* ordered Mg0.75Zn0.25O in C2/m, no. 12, -0.75% (100) biaxial strain: PBEsol strain energy E_s 1.421 meV atom⁻¹, avg. in-plane stress (+ = tension) -2.938 GPa
* kotulskite (PdTe), +2.4% (10-10) biaxial strain: rMS-RPBEl mean density of states in a window of roughly ±0.2 eV centred on E_F 0.506 states/eV per atom, mean Fermi velocity ⟨v_F⟩ 5.815 10⁵ m/s, unscreened plasma energy averaged over polarisation directions 5.810 eV, direction-averaged ρλ 11.20 10⁻¹⁶ Ω m², strain energy E_s 8.007 meV atom⁻¹, avg. in-plane stress (+ = tension) 2.439 GPa